First-principles data

## triclinic bismuth orthoniobate
MPB, on r2SCAN with the gap of HSE06 results
least pitch of two waveguides at 450 nm: 531 nm

## AlSi4C4N (space group #36)
MPB, on r2SCAN with the gap of HSE06 results
least pitch of two waveguides at 450 nm: 523 nm

## LaI3 (lanthanum(III) iodide) (space group #167)
MPB, on r2SCAN with the gap of HSE06 results
least pitch of two waveguides at 450 nm: 680 nm

## PbBi4Mg2Ti3O15 (space group #161)
MPB, on r2SCAN with the gap of HSE06 results
least pitch of two waveguides at 450 nm: 515 nm